Q: What does BEEF-vdW give for Fe substituting for Nb in TaNbMo2S8 (Pmm2) (1 in 4)?
A: The electronic DOS in a window of about ±0.4 eV centered on the Fermi energy is 0.267 states/eV per atom.

Task: estimate the HSE06 result for the (110) surface of SnPtS2Te2 (Imm2) (10.8 Å film).
Answer: valence band maximum below the vacuum level 5.45 eV

Q: What does PBEsol give for O substituting for F in HfTiF6 (Fm-3m) (4.17% O)?
A: The cell length a is 8.098 Å, the average distance from the dopant site to its 2 nearest neighbors is 1.894 Å and the volumetric strain based on volume per atom is -1.341 %.

Q: What does PBEsol give for Al$_{11}$InP$_2$Sb$_{10}$ (Amm2)?
A: The conduction-band effective mass is 0.17 m_e.

Task: estimate the TASK result for neutral Xe at an interstitial site in TlCrF$_6$ (R$\bar{3}$) (supercell of 32 atoms).
Answer: total spin magnetic moment of the cell 12 μ_B and highest spin magnetic moment among all atomic sites 3.007 μ_B

Q: What does r²SCAN give for neutral Si on the W site in WMoSiGe$_3$ (Amm2) (supercell of 36 atoms)?
A: The average outward movement of the atoms coordinating the defect site is 0.044 Å and the greatest distance moved by any host atom is 0.074 Å.

Task: estimate the r2SCAN+rVV10 result for a neutral Si vacancy (site 2 of 2) in a sheet of SiAs$_2$ (supercell of 48 atoms).
Answer: E$_{vac}$ − E$_{CBM}$ 5.00 eV

Task: estimate the MACE-MPA-0 (machine-learned potential) result for SrHOI (Pnma).
Answer: atomic volume 23.7 Å^3/atom

Q: What does r²SCAN give for Cs$_5$CuSb$_2$ (R$\bar{3}$m) (remark: doubtful)?
A: The conduction-band effective mass is 0.23 m_e.

Task: estimate the HSE06 result for a (10$\bar{1}$0)-oriented surface of Ni$_6$Zn$_2$Ge (P$\bar{6}$2m) (17.6 Å thin film).
Answer: calculated energy gap 0.00 eV

Task: estimate the PET-OMat-S (machine-learned potential) result for Cs$_2$BaCd$_2$Te$_4$ (C2/m).
Answer: softest optical mode frequency at q = 0 (negative if unstable) 30.86 cm⁻¹

Task: estimate the HSE06 result for a (010)-oriented surface of WCrO$_4$ (Cmmm) (13.4 Å thin film) (remark: not the ground state).
Answer: vacuum work function 4.67 eV

Q: What does HISS give for a (11$\bar{2}$0)-oriented surface of BaCaS$_2$ (P6$_3$/mmc) (10.4 Å thin film)?
A: The calculated energy gap is 3.29 eV.

Task: estimate the PBEsol result for La$_2$AlInO$_2$ (P4mm).
Answer: atomic volume 22.4 Å^3/atom

Q: What does PBEsol give for a (10$\bar{1}$0)-oriented surface of hexagonal UPt$_3$ (9.8 Å thin film)?
A: The average nearest-neighbour interatomic distance is 2.770 Å, the slab thickness between the outermost nuclei is 7.994 Å and the minimum interatomic distance is 2.725 Å.

Q: What does PBEsol give for Sr$_2$NiSbO$_6$ (Fm$\bar{3}$m)?
A: The highest Γ-point phonon frequency of the simulation cell is 717.0 cm⁻¹, the Hill-averaged Poisson ratio is 0.255, the polycrystalline P-wave velocity is 6.792 km/s, the transverse elastic wave velocity in the polycrystal is 3.894 km/s and the elastic-constant Debye temperature T$_D$ is 563.6 K.

Q: What does HSE06 give for a neutral As vacancy (3-fold site) in YHfCoAs$_2$ (P6$_3$mc) (30-atom supercell, referenced to the pure elements) (remark: doubtful: it includes the strain energy of another functional's geometry)?
A: The E$_{form}$ is 4.98 eV.

Task: estimate the PET-OMat-S (machine-learned potential) result for LaAu$_3$ (P6$_3$/mmc).
Answer: Hill-averaged shear modulus G$_H$ 20.12 GPa, aggregate Young's modulus Y (VRH) 55.77 GPa, second-order elastic constant C$_{11}$ 89.70 GPa, second-order elastic constant C$_{12}$ 68.03 GPa, second-order elastic constant C$_{13}$ 75.17 GPa and second-order elastic constant C$_{33}$ 143.4 GPa

Q: What does mBEEF give for Sb substituting for S (site 3 of 4) in Pt$_4$S$_4$Se$_3$Te (Pm) (1 out of 8) (remark: doubtful: it includes the strain energy of another functional's geometry)?
A: The substitution energy is 0.28 eV.

Q: What does SevenNet-0+D3(BJ) (machine-learned potential) give for C substituting for N (site 3 of 3) in Ga$_4$N$_3$P (Pm) (1 out of 12)?
A: The substitution energy is 1.41 eV.

Task: estimate the r²SCAN result for TiNb3Al8 (Cm).
Answer: calculated density 4.705 g/cm^3, average nearest-neighbour interatomic distance 2.701 Å, cell length a 7.850 Å, b lattice parameter 7.894 Å, c lattice constant 6.482 Å and β (conventional cell) 107.6 deg

Q: What does PBEsol give for a (11$\bar{2}$0)-oriented surface of In$_3$GaTe$_4$ (R$\bar{3}$m) (4.3 Å thin film)?
A: The valence band maximum below the vacuum level is 5.12 eV.

Q: What does r²SCAN give for neutral Au on the Pd site (site 5 of 5) in Pd$_{12}$Au$_3$Sb (P4/mmm) (32-atom supercell, referenced to the pure elements)?
A: The E$_{form}$ is 0.21 eV.

Q: What does OFR2 give for Nb substituting for Ta in Ti$_3$TaRu$_2$ (P4/mmm) (1 out of 4) (remark: doubtful: it includes the strain energy of another functional's geometry)?
A: The substitution energy is 0.00 eV.

Task: estimate the HSE06 result for La2AlGa (Cmcm).
Answer: incompressibility 57 GPa

Q: What does HSE12s give for the (101) surface of Sr2Ag (I4/mcm) (10.5 Å film)?
A: The calculated energy gap is 0.00 eV.

Q: What does HSE06 give for Ga substituting for Cd in KNaCdSnS$_4$ (I$\bar{4}$) (1 out of 4)?
A: The substitution energy is 1.43 eV.

Task: estimate the OFR2 result for Au substituting for Ir (4-fold site) in Mg$_2$Ir$_5$GaB$_2$ (P4/mbm) (1 out of 20) (remark: doubtful).
Answer: electronic DOS in a window of about ±0.4 eV centered on the Fermi energy 0.255 states/eV per atom

Q: What does HSE06 give for Al substituting for Si in B20 NiSi (P213) (1 in 16)?
A: The substitution energy is -1.14 eV.

Task: estimate the vdW-DF result for Ta$_3$W$_2$N$_5$ (P$\bar{6}$m2).
Answer: electronic DOS in a window of about ±0.4 eV centered on the Fermi energy 0.369 states/eV per atom

Task: estimate the HSE06 result for a neutral S vacancy in Hf2SSe3 (P3m1) (24-atom cell) (remark: doubtful: the moment doesn't fit the electron count, so bands are partly filled on this k-mesh).
Answer: calculated HOMO-LUMO energy gap ΔE$_{HL}$ 0.000 eV, total spin magnetic moment of the cell 1.5 μ_B and highest spin magnetic moment among all atomic sites 0.185 μ_B

Task: estimate the mBEEF result for Ca2BiSbSe4F2 (Imma) (remark: doubtful: it includes the strain energy of another functional's geometry).
Answer: enthalpy of mixing ΔH$_{mix}$ from the P4/nmm end members CaBiSe$_2$F and CaSbSe$_2$F 3.253 meV atom⁻¹